Computed values

According to LDA, In$_{5}$AlAs$_{3}$Bi$_{3}$ (P3m1) (-2% uniaxial strain along [11-20]) has a computed band gap of 0.00 eV. According to LDA, K$_{2}$CdSnS$_{4}$ (I$\bar{4}$) (at 1 GPa) has a computed band gap of 1.70 eV. In experiments on K2CdSnS4 (monoclinic) at ambient pressure, the band gap is 2.2 eV.